Computed values

Compound; Space group; System; Theory; Remark; Result
K6Ag2IBr3; C2; -; HISS; doubtful; average electron effective mass 0.70 mₑ
Al₃PBi₂; P3m1, trigonal; -; PBEsol; -; mean atomic volume 28 Å^3/atom
TiPd₄; I4/m, tetragonal; -; HSE06; -; calculated electronic band gap 0.0 eV
TaNb₂Hg₆In₃; Cmmm, orthorhombic; -; BEEF-vdW; -; electronic density of states near the Fermi level (within about 0.4 eV) 0.589 states/eV per atom
BaNiO₃; P6₃mc, hexagonal; +2% biaxial (0001) strain at constant perpendicular cell length; PBEsol; -; "E(ε) − E(0) 6.601 meV atom⁻¹; average of the two in-plane principal stresses (tension taken as positive) 3.845 GPa"
PtAgCu; I4mm, tetragonal; -; PBEsol; -; mean atomic volume 14 Å^3/atom
Cd₅S₄Se; R3m, rhombohedral; external pressure of 6 GPa; PBEsol; -; mean atomic volume 23 Å^3/atom
Mg₃ZnO₄; P6̄m2, hexagonal; uniaxial [112̄0] strain of +3%, laterally clamped; r2SCANh; -; calculated minimum direct energy gap 4.095 eV
Cd2ZnSeTe2; P3m1; -; PET-OMAD-S (machine-learned potential); -; mean atomic volume 30 Å^3/atom
WRuSiGe₃; Amm2, orthorhombic; -; r2SCAN; -; formation enthalpy 0.1 eV/atom
Cs₃H₂F; Immm, orthorhombic; -; PBEsol; -; "frequency of the lowest Γ-point optical mode (negative values denote imaginary frequencies) 38.20 cm-1; mean clamped-ion dielectric constant 2.989; polarization-averaged long-wavelength refractive index 1.729"
stannite-type Cu₂HgSnSe₄; -; shear strain of +3% between the [001] and [110] directions; PBEsol; -; frequency of the lowest Γ-point optical mode (negative values denote imaginary frequencies) 35.96 cm-1
Al₅P₄Sb; I4̄, tetragonal; -1.5% biaxial strain parallel to (001); r2SCAN; -; mean atomic volume 22 Å^3/atom
beta-TaNO; P21/c; -; PBEsol; -; static dielectric constant 26
In5GaAs3Bi3; P3m1; -; PBEsol; -; "elastic stiffness c33 79.32 GPa; elastic stiffness c44 15.37 GPa; ν_VRH 0.328; aggregate compressional wave velocity V_P 3.199 km s⁻¹; polycrystalline transverse sound velocity 1.618 km s⁻¹; Debye temperature derived from elastic moduli 170.3 K"
KCuH₂; C2/m, monoclinic; -; PET-MAD-S 1.6+D3(BJ) (machine-learned potential); -; mean atomic volume 15 Å^3/atom
ScAl₅N₆; P4̄m2, tetragonal; -; MS1; -; mean atomic volume 11 Å^3/atom
HfAuCu; P4/nmm; on the lattice of HfPdCu; TM; -; electronic density of states near the Fermi level (within about 0.2 eV) 0.438 states/eV per atom
ScBr₂I; Cmcm, orthorhombic; -; r2SCAN; -; Debye temperature derived from elastic moduli 136.6 K
Cs₂Na₂Mg₄SbAs₃; I4mm, tetragonal; -1.2% biaxial strain parallel to (001); HSE06; -; calculated electronic band gap 1.5 eV
GeSi₂; Imm2, orthorhombic; -; HSE06; -; calculated minimum direct energy gap 1.620 eV
Zr2Sn; I4/mcm; -; HSE06; -; calculated electronic band gap 0.0 eV
SrPtGe3; I4mm; +1.2% uniaxial strain along [001]; PBEsol; without LO-TO splitting; highest-frequency Γ mode without LO–TO splitting 228 cm-1
InB5P4As2; P3m1; -; GFN1-xTB (tight binding); doubtful: the cell is unstable against strain in DFT; "elastic stiffness c11 202.7 GPa; elastic stiffness c12 123.6 GPa; elastic stiffness c13 60.76 GPa; elastic stiffness c33 269.6 GPa; elastic stiffness c44 -552.5 GPa"
In₂GaAlP₄; P3m1, trigonal; -; HSE06; -; mean atomic volume 23 Å^3/atom
Sc₃Pd₂Ga₃Si; P6̄2m, hexagonal; in the Sc₃Pd₂Al₃Si lattice; PBEsol+DMFT; -; "max. long-lived d moment (PM state) 0.004 μB; highest instantaneous on-site magnetic moment of the d electrons 0.758 μB; quasiparticle mass renormalization 1.003"
CsAcTeSe; R3m; +1% uniaxial strain along [11-20], other dimensions held; PBEsol; without LO-TO splitting; highest-frequency Γ mode without LO–TO splitting 128 cm-1
Sc₄BiSb₃; Cmmm, orthorhombic; -; HSE06; -; mean atomic volume 26 Å^3/atom
Au₂PdIn; I4̄m2, tetragonal; -; SevenNet-0 (machine-learned potential); without LO-TO splitting; highest-frequency Γ mode without LO–TO splitting 119 cm-1
TaPd₆In; P4/mmm, tetragonal; -; PBEsol; -; "frequency of the lowest Γ-point optical mode (negative values denote imaginary frequencies) 94.91 cm-1; phonon-limited in-plane resistivity ρ_ab at 300 K 12.74 uOhm cm; phonon-limited resistivity along the c axis at 300 K 13.05 uOhm cm; λ_ep 0.060; electronic mean free path at T = 300 K 42.60 nm"
Cs2CuCl; Cmcm; -; r2SCAN+rVV10; -; formation enthalpy -0.9 eV/atom
Ca2AuCuP2; P-6m2; +0.5% biaxial strain in the (10-10) plane; PBEsol; without LO-TO splitting; highest-frequency Γ mode without LO–TO splitting 305 cm-1